Zr2Co3Sn2 (P-4m2, no. 115) / r2SCAN meta-GGA / ρ_calc 8.32 g/cm^3 / signed distance to the hull of all other phases (positive above) 23 meV per atom / cohesion energy 4.98 eV/atom / DOS(E_F) 0.47 per eV per atom
LiNi3Ga2O8 (R-3m, no. 166) / r2SCAN meta-GGA / ρ_calc 5.65 g/cm^3 / signed distance to the hull of all other phases (positive above) 30 meV per atom / cohesion energy 4.71 eV/atom